SrTiO3 perovskite, (110) film at -1% biaxial strain, space group Cm, pseudocubic axes a ≤ b, single domain at 0 K and fixed strain by DFT (PBEsol) (remark: the same calculation in r2SCAN+rVV10 missed its lab check; functionals disagree on whether it's polar; seems to include a switch that may be irreversible; the cell is polar, so this may be a frozen ferroelectric's response; its symmetry isn't settled; omits the quantum motion that keeps real SrTiO3 non-polar) -> permittivity between fields of ±1 MV/cm (normal to the film) 270, polarization induced by 1 MV/cm (normal to the film, in the stiffer sense) 11.86 μC/cm², energy density stored at 1 MV/cm (normal to the film, in the stiffer sense) 4.71 J/cm³
rutile TiO2 with 1 Sn for Ti in 8 formula units, (110) film at -2% biaxial strain, space group C2/m, the ideal rutile cell's axes a ≤ b, single domain at 0 K and fixed strain by DFT (LDA) (remark: the same calculation in r2SCAN+rVV10 missed its lab check; the field probably drives it into or near another form; undoped rutile TiO2 comes out much too soft) -> permittivity between fields of ±1 MV/cm (normal to the film) 272, polarization induced by 1 MV/cm (normal to the film) 23.97 μC/cm², energy density stored at 1 MV/cm (normal to the film) 13.15 J/cm³
perovskite BaTiO3 with 7 Zr for Ti in 8 formula units, one quasi-random cell, stress-free, space group P1, pseudocubic axes a ≤ b ≤ c, single domain at 0 K and fixed strain by r2SCAN+rVV10 with PBEsol's Born charges and ε∞ (remark: not checked against measurements; functionals disagree on whether it's polar; seems to include a switch that may be irreversible; the cell is polar, so this may be a frozen ferroelectric's response; its symmetry isn't settled) -> permittivity between fields of ±1 MV/cm (along a) 99.4, polarization induced by 1 MV/cm (along a, in the stiffer sense) 5.90 μC/cm², energy density stored at 1 MV/cm (along a, in the stiffer sense) 2.57 J/cm³, polarization induced by 1 MV/cm (along a, in the softer sense) 11.54 μC/cm², energy density stored at 1 MV/cm (along a, in the softer sense) 2.57 J/cm³
perovskite SrHfO3, (001) film at +2% biaxial strain, space group Pnma, pseudocubic axes a ≤ b, single domain at 0 K and fixed strain by r2SCAN+rVV10 with PBEsol's Born charges and ε∞ (remark: not checked against measurements) -> permittivity between fields of ±1 MV/cm (normal to the film) 25.8, polarization induced by 1 MV/cm (normal to the film) 2.20 μC/cm², energy density stored at 1 MV/cm (normal to the film) 1.10 J/cm³
perovskite CaTiO3 with 1 Zr for Ti in 8 formula units, stress-free, space group P1, pseudocubic axes a ≤ b ≤ c, single domain at 0 K and fixed strain by r2SCAN+rVV10 with PBEsol's Born charges and ε∞ (remark: this method missed its lab check; the cell is polar, so this may be a frozen ferroelectric's response; r2SCAN+rVV10 overestimates undoped CaTiO3's permittivity) -> permittivity between fields of ±1 MV/cm (along a) 171, polarization induced by 1 MV/cm (along a, in the stiffer sense) 14.54 μC/cm², energy density stored at 1 MV/cm (along a, in the stiffer sense) 5.52 J/cm³, polarization induced by 1 MV/cm (along a, in the softer sense) 15.51 μC/cm², energy density stored at 1 MV/cm (along a, in the softer sense) 5.56 J/cm³
Si-doped rutile TiO2 (1 Si replacing Ti in 8 formula units), (001) film at +2% biaxial strain, space group C2, the ideal rutile cell's axes a ≤ b, single domain at 0 K and fixed strain by DFT (PBEsol) (remark: the same calculation in r2SCAN+rVV10 missed its lab check; functionals disagree on how polar it is; the cell is polar, so this may be a frozen ferroelectric's response; undoped rutile TiO2 comes out much too soft) -> permittivity between fields of ±1 MV/cm (normal to the film) 116, polarization induced by 1 MV/cm (normal to the film) 10.20 μC/cm², energy density stored at 1 MV/cm (normal to the film) 5.05 J/cm³
Ba-substituted perovskite SrTiO3 (4 Ba on Sr sites per 8 formula units), one quasi-random cell, (001) film at 0% biaxial strain, space group Cc, pseudocubic axes a ≤ b, single domain at 0 K and fixed strain by r2SCAN+rVV10 with PBEsol's Born charges and ε∞ (remark: this method missed its lab check; for one orientation of the dopants; seems to include a switch that may be irreversible; the cell is polar, so this may be a frozen ferroelectric's response; omits the quantum motion that keeps real SrTiO3 non-polar) -> permittivity between fields of ±1 MV/cm (normal to the film) 273, polarization induced by 1 MV/cm (normal to the film, in the stiffer sense) 6.38 μC/cm², energy density stored at 1 MV/cm (normal to the film, in the stiffer sense) 2.83 J/cm³
a (110) superlattice of rutile TiO2 and SnO2, 2 and 2 cation planes in turn, stress-free, space group P-1, the ideal rutile cell's axes a ≤ b, single domain at 0 K and fixed strain by DFT (PBEsol) (remark: the same calculation in r2SCAN+rVV10 missed its lab check; undoped rutile TiO2 comes out much too soft) -> permittivity between fields of ±1 MV/cm (normal to the layers) 24.6, polarization induced by 1 MV/cm (normal to the layers) 2.09 μC/cm², energy density stored at 1 MV/cm (normal to the layers) 1.04 J/cm³